Computed values

gas-phase abstraction Ru(PhEt)(chd) + OH → Ru(cyclo[C(CH2CH2)CHCHCHCHCH])(chd) + H2O, PhEt: ethylbenzene, chd: 1,3-cyclohexadiene by ωB97X-D3(BJ) => S(TS) − S(separated reactants) at 298 K and 1 bar on the doublet spin surface -152.6 J/(mol K), ZPE contribution to ΔH‡ relative to the separated reactants on the doublet surface -4.1 kJ/mol
gas-phase reaction Al(CH3)3 + SiH3OH → Al(OSiH3)(CH3)2 + CH4, second reactant: a molecular model of a lone silanol, in its smallest model; surface modeled: silica by ωB97X-D3(BJ) => activation entropy at 298 K and 1 bar relative to the separated reactants on the singlet surface -163.4 J/(mol K), zero-point energy correction to the activation enthalpy from separated reactants (singlet pathway) -1.0 kJ/mol
gas-phase reaction CoCp(CO)2 + Si(OH)(NH2)3 → Co(OSi(NH2)3)(CO)2 + CpH, second reactant: a molecular model of a silanol on nitride; surface modeled: silicon nitride by ωB97X-D3(BJ) (remark: another of the model's groups binds in the highest saddle, which may lie too low) => transition-state entropy relative to the separated reactants at 298 K and 1 bar for the triplet pathway -160.7 J/(mol K), zero-point correction to the triplet barrier height measured from the separated reactants -18.4 kJ/mol
gas-phase reaction Zr(N(CH3)2)4 + cyclo[NHSiH2NHSiH2] → Zr(cyclo[NSiH2NHSiH2])(N(CH3)2)3 + HN(CH3)2, second reactant: a molecular model of a silazane ring of two Si; surface modeled: silicon nitride by ωB97X-D3(BJ) (remark: a structure keeps a stray imaginary mode) => activation entropy at 298 K and 1 bar relative to the separated reactants on the singlet surface -198.1 J/(mol K), zero-point energy correction to the activation enthalpy from separated reactants (singlet pathway) -0.3 kJ/mol
gas-phase formation of Al(SiH3)(CH3)2 and CH4 from Al(CH3)3 and SiH4 by silylation by ωB97X-D3(BJ) => activation entropy at 298 K and 1 bar relative to the separated reactants on the singlet surface -134.5 J/(mol K), zero-point energy correction to the activation enthalpy from separated reactants (singlet pathway) 3.6 kJ/mol
gas-phase reaction Si(CH3)3(N(CH3)2) + SiH3OH → Si(CH3)3(OSiH3) + HN(CH3)2, second reactant: a molecular model of a lone silanol, in its smallest model; surface modeled: silica by ωB97X-D3(BJ) => activation entropy at 298 K and 1 bar relative to the separated reactants on the singlet surface -183.1 J/(mol K), zero-point energy correction to the activation enthalpy from separated reactants (singlet pathway) 10.2 kJ/mol
gas-phase reaction HF + Si(NH2)(OSiH3)3 → NH3 + SiF(OSiH3)3, second reactant: a molecular model of an amino group on oxide; surface modeled: silicon oxynitride by ωB97X-D3(BJ) => activation entropy at 298 K and 1 bar relative to the separated reactants on the singlet surface -179.2 J/(mol K), zero-point energy correction to the activation enthalpy from separated reactants (singlet pathway) 16.1 kJ/mol
gas-phase oxygen transfer MoO2(acac)2 + CO → MoO(acac)2 + CO2, acac: acetylacetonate by ωB97X-D3(BJ) (remark: spin-contaminated) => activation entropy at 298 K and 1 bar relative to the separated reactants on the singlet surface -147.2 J/(mol K), zero-point energy correction to the activation enthalpy from separated reactants (singlet pathway) 1.4 kJ/mol
gas-phase protolysis Rh(cod)Cp + HCOOH → Rh(HCOO)(cod) + CpH, cod: 1,5-cyclooctadiene by ωB97X-D3(BJ) => activation entropy at 298 K and 1 bar relative to the separated reactants on the singlet surface -177.2 J/(mol K), zero-point energy correction to the activation enthalpy from separated reactants (singlet pathway) -10.4 kJ/mol
vapor-phase conversion of MoF6 to Mo((CH3)3CNH)F5 by protonolysis with (CH3)3CNH2 (byproduct HF) by ωB97X-D3(BJ) => activation entropy at 298 K and 1 bar relative to the separated reactants on the singlet surface -179.4 J/(mol K), zero-point energy correction to the activation enthalpy from separated reactants (singlet pathway) 1.5 kJ/mol
protonolysis reaction SiHCl3(g) + H2O2(g) → SiHCl2OOH(g) + HCl(g) by ωB97X-D3(BJ) => activation entropy at 298 K and 1 bar relative to the separated reactants on the singlet surface -162.3 J/(mol K), zero-point energy correction to the activation enthalpy from separated reactants (singlet pathway) -5.4 kJ/mol
gas-phase oxidative addition RhCp + H2O → RhHCp(OH) by ωB97X-D3(BJ) => transition-state entropy relative to the separated reactants at 298 K and 1 bar for the triplet pathway -124.3 J/(mol K), zero-point correction to the triplet barrier height measured from the separated reactants -4.7 kJ/mol